Computed values

Formula  System  Functional  Remark  Result
the reaction Ni(CH3CH(CH3)NCHCHNC(CH3)CH3)(iPr-dad)* → Ni(iPr-dad)* + CH3CH(CH3)NCHCHNC(CH3)CH3* on Ni(111)  iPr-dad: 1,4-diisopropyl-1,4-diazabutadiene  harmonic transition-state theory on optB88-vdW//rev-vdW-DF2  the same calculation in rev-vdW-DF2 missed its lab check on barriers; the saddle has no imaginary mode on a rigid slab; close to its periodic image, so may depend on the cell's size  log10 of the backward rate constant in s⁻¹ (300 °C, per site at unit coverages) 1.7
amorphous indium gallium zinc oxide with an atomic ratio of In:Ga:Zn = 5:1:3  In atom (bonded to 6 O at 2.10 to 2.40 Å), defect-free, quenched sample 5  r2SCAN with semicore states  such values missed their lab check, which had only other elements; a learned potential made the glass  quadrupole coupling C_Q of ¹¹⁵In -109 MHz
clean NiAl(110)  ordered monolayer of the alcohol C8H18O (R-OH → RO* + ½ H2, R = octyl), 3.46 molecules per nm², 2 per cell  rev-vdW-DF2  this kind of calculation missed its lab check; such changes were mostly too negative  change in work function on coating -1.77 eV
Co(CH₂CHCH₂)* → Co(CH₂CHCH)* + H* on Co/Si-terminated CoSi₂(110)  -  RPBE//rev-vdW-DF2  this method puts whole depositions too far uphill  reaction energy (each species adsorbed separately) 0.28 eV